First-principles data

We ran HSE06 on Mo2TaW (Imm2) (remark: doubtful: it includes the strain energy of another functional's geometry) and found that its energy of formation is -0.14 eV/atom. We ran LDA on CaCoIrSi2 (I-4m2) (remark: doubtful: it includes the strain energy of another functional's geometry) and found that its energy of formation is -0.85 eV/atom. When BF6InSr (P1) is calculated with HSE06 (remark: doubtful: it includes the strain energy of another functional's geometry), the energy of formation is -3.05 eV/atom. We ran PET-OMat-S (machine-learned potential) on Co3FeSc2 (P63/mmc) and found that its energy of formation is -0.33 eV/atom. When CuHfTi (I4mm) is calculated with vdW-DF2 (remark: doubtful: it includes the strain energy of another functional's geometry), the energy of formation is -0.11 eV/atom. We ran PET-MAD-S 1.6 (machine-learned potential) on NbPb2 (Fddd) and found that its energy of formation is 0.10 eV/atom. When CoCu4NiAl6 (P2/m) is calculated with MACE-MPA-0 (machine-learned potential), the energy of formation is -0.35 eV/atom. We ran MS-PBEl on BeHSbSr (P3m1) (remark: doubtful: it includes the strain energy of another functional's geometry) and found that its energy of formation is -0.62 eV/atom. When La2CoPtO6 (P21/c) is calculated with N12 (remark: doubtful: it includes the strain energy of another functional's geometry), the energy of formation is -2.07 eV/atom. We ran MACE-MPA-0 (machine-learned potential) on LaCoBC (Cc) and found that its energy of formation is -0.35 eV/atom. We ran PBEsol on Pd3V4 (P6/mmm) and found that its energy of formation is -0.02 eV/atom. We ran HSE06 on CeO (cerium monoxide) (Fm-3m) (remark: doubtful: it includes the strain energy of another functional's geometry) and found that its energy of formation is -2.92 eV/atom. When Cs2SnTe4Zn2 (C2/m) is calculated with r2SCAN, the energy of formation is -0.78 eV/atom. We ran LDA on CaPd2Sb (Pnma) (remark: doubtful: it includes the strain energy of another functional's geometry) and found that its energy of formation is -0.77 eV/atom. When As3Au5Ba2 (P-4m2) is calculated with PET-OMat-S (machine-learned potential), the energy of formation is -0.48 eV/atom. We ran rSCAN on Al2BiP (I-42d) and found that its energy of formation is -0.33 eV/atom. We ran PET-MAD-S 1.6 (machine-learned potential) on Ag2HgI4 (silver mercuric iodide) (I-42m) and found that its energy of formation is -0.47 eV/atom. We ran MACE-MPA-0 (machine-learned potential) on Nb2Ti (I4/mmm) and found that its energy of formation is 0.03 eV/atom. When Al4Au3Ca2Si2 (Cmmm) is calculated with PBEsol, the energy of formation is -0.60 eV/atom. When In5S3Sb3 (Pmm2) is calculated with SCAN (remark: doubtful: it includes the strain energy of another functional's geometry), the energy of formation is -0.37 eV/atom. We ran PBEsol on Ba3I2Si (Fddd) and found that its energy of formation is -1.25 eV/atom. When GeIr2Pb (Pmc21) is calculated with r2SCAN, the energy of formation is 0.05 eV/atom. We ran HSE06 on HfIn2 (Cmmm) (remark: doubtful: it includes the strain energy of another functional's geometry) and found that its energy of formation is -0.21 eV/atom. When BiCuZn (F-43m) is calculated with HSE06 (remark: doubtful: it includes the strain energy of another functional's geometry), the energy of formation is 0.05 eV/atom. We ran optB86b-vdW on FeMn2Ni3Pd2 (P2/m) (remark: not the ground state; doubtful: it includes the strain energy of another functional's geometry) and found that its energy of formation is 0.03 eV/atom. When AlAu2Pd3 (Cmmm) is calculated with r2SCAN-L (remark: doubtful: it includes the strain energy of another functional's geometry), the energy of formation is -0.43 eV/atom. When a two-dimensional (2D) nanosheet of BiGeScTe4 (R3m) (1 layer) is calculated with rev-vdW-DF2, the energy of formation is -0.47 eV/atom. We ran HSE06 on K2AuCoO4 (Amm2) and found that its energy of formation is -1.11 eV/atom. When Mg4O5Sr (C2/m) is calculated with PBEsol, the energy of formation is -2.69 eV/atom. When Bi4SiTe7 (P-3m1) is calculated with rVV10, the energy of formation is -0.14 eV/atom. When RhCoCuAl3 (Amm2) is calculated with HSE06 (remark: doubtful: it includes the strain energy of another functional's geometry), the energy of formation is -0.62 eV/atom. When Pd3RuSi4 (Pm) is calculated with r2SCAN, the energy of formation is -0.57 eV/atom.